First-principles data

r2SCAN predicts that the (100) surface of SrMgSi2 in Pnma (ending in Si over Sr) has a Δz of surface Si (positive away from the slab center) of -0.08 Å.
r2SCAN gives the (102̄) surface plane of triclinic magnesium pyroborate (outermost layer O, subsurface O and Mg₂B₂O) a Δz of surface O (positive away from the slab center) of -0.11 Å.
r2SCAN gives the (001) surface of Ti3Si in P42/n (ending in Ti (out of TiSi) over Si (out of TiSi) and Ti) a Δz of surface Ti (positive away from the slab center) of -0.22 Å.
r2SCAN gives the (100) surface plane of CaFeNP in P4/nmm, No. 129 (outermost layer CaFeNP, subsurface CaFeNP) a Δz of surface Ca (positive away from the slab center) of -0.13 Å, a Δz of surface Fe (positive away from the slab center) of -0.16 Å, a Δz of surface P (positive away from the slab center) of 0.08 Å and a Δz of surface N (positive away from the slab center) of -0.14 Å.
r2SCAN predicts that the (103) surface of LaRh2Si2N in I4/mmm (ending in half a plane of N over Rh) has a Δz of surface N (positive away from the slab center) of -0.68 Å.
r2SCAN predicts that the (110) surface plane of BaC₂Ca₂F₂O₆ in Cmcm, No. 63 (outermost layer a half layer of Ba, subsurface 2 O) has a Δz of surface Ba (positive away from the slab center) of -0.28 Å.
r2SCAN predicts that the (100) surface plane of AgCuO₄Sr₂ in P4/mmm, No. 123 (outermost layer a half layer of SrAg, subsurface 2 O) has a Δz of surface Sr (positive away from the slab center) of -0.42 Å and a Δz of surface Ag (positive away from the slab center) of -0.07 Å.
r2SCAN predicts that the (101) surface plane of Cu₄Ti₃ in I4/mmm, No. 139 (outermost layer a half layer of Ti, subsurface Cu and Ti) has a Δz of surface Ti (positive away from the slab center) of -0.15 Å.